First-principles data

Q: What does the study of doping limits (r2SCAN+rVV10, against HSE06's band edges) give for chalcopyrite SnBeAs2?
A: The n-type dopability limit below the conduction-band minimum (CBM) is 0.12 eV, the E_pin(p-type) − E_VBM is -0.40 eV and the higher of the two doping limits, each measured into the gap from its band edge is 0.12 eV.

Task: estimate the r2SCAN+rVV10, for its lowest face result for Bi3Ba6O2 (I4/mmm).
Answer: E_surf 0.32 J m⁻² and WF 3.30 eV

Task: estimate the r²SCAN result for Fe64SnSi63 (Pm-3m).
Answer: magnetic moment per atom 0.00 μB per atom

Task: estimate the r²SCAN result for Au5Pd7 (C2/m).
Answer: ρ 14.98 g cm⁻³, formation energy ΔEcp relative to the most competing phases 7 meV atom⁻¹, cohesive energy per atom 3.90 eV/atom and D(EF) 0.93 per eV per atom

Task: estimate the GGA-PBEsol result for alpha-tungsten monoboride (I41/amd).
Answer: shear modulus 217 GPa and Young's modulus E 542 GPa
When WB (β, orthorhombic Bf CrB-type, Cmcm) is measured, the Young's modulus is 608 GPa.

Q: What does r²SCAN give for CaY2Ga6 (P6/mmm)?
A: The ρ is 5.49 g cm⁻³, the formation energy ΔEcp relative to the most competing phases is 16 meV atom⁻¹, the cohesive energy per atom is 3.74 eV/atom and the D(EF) is 0.37 per eV per atom.

Task: estimate the r²SCAN result for In3CuPd2Er3 (P-62m).
Answer: ρ 9.98 g cm⁻³, formation energy ΔEcp relative to the most competing phases -22 meV atom⁻¹ and D(EF) 0.57 per eV per atom

Task: estimate the r2SCAN, against HSE06's band edges result for the point defect H_i in MgSiAsP (I212121).
Answer: donor ionization energy 0.57 eV, ionisation energy of the defect's deepest level with respect to the closer band edge 0.57 eV, acceptor ionisation energy (EA − EV) 1.32 eV and formation energy of interstitial H⁺ with the Fermi level at the valence band maximum 0.42 eV

Q: What does r2SCANh give for Ag8Cd16Ga7AsS32 (Cm)?
A: The cell volume per atom is 23.6 A^3/atom.

Q: What does r²SCAN give for the (40-41) surface of RuSi15N32 (R-3)?
A: The E_surf is 3.48 J m⁻².

Q: What does HSE give for double perovskite CaSr2TeO6?
A: The electron complexity factor (HSE06) is 1, the minimum eigenvalue of the electron effective mass tensor at the HSE06 level is 0.47 m0, the HSE06 electron effective mass along the heaviest direction is 0.51 m0, the min[E_CB2(k) − E_CB1(k)] for k near the CBM (HSE06) is 0.44 eV, the assured HSE06 conduction-band complexity factor is 1 and the assured electron DOS mass mde calculated with the HSE06 hybrid functional is 0.48 m0.

Task: estimate the r2SCAN+rVV10 result for the (20-1) Nb3Te4S2 surface (C2/m).
Answer: workfunction 5.18 eV

Q: What does r2SCAN+rVV10 give for ZnCu2SiSe3S (Cm)?
A: The magnetic moment per atom is 0.00 μB per atom.

Task: estimate the an independent-particle absorption spectrum (r2SCAN, shifted to G0W0's gap) result for rutile stannic oxide (P42/mnm) (gap: G0W0, wavelength: 589, thickness: 500).
Answer: computed absorption onset relative to the band gap 0.78 eV, 589 nm refractive index 1.94 and birefringence at a wavelength of 589 nm 0.075
In the lab, it shows a refractive index of 1.997 (tetragonal, 293 K) and a size of the birefringence of 0.1 (cassiterite, single crystal, natural gem).

Q: What does r²SCAN give for the (111) surface of Ti2AuBe2 (P4/mbm)?
A: The workfunction is 4.15 eV.

Q: What does r2SCAN+rVV10 give for Ti8O13 (R-3)?
A: The ρ is 4.11 g cm⁻³, the formation energy ΔEcp relative to the most competing phases is 51 meV atom⁻¹ and the cohesive energy per atom is 6.87 eV/atom.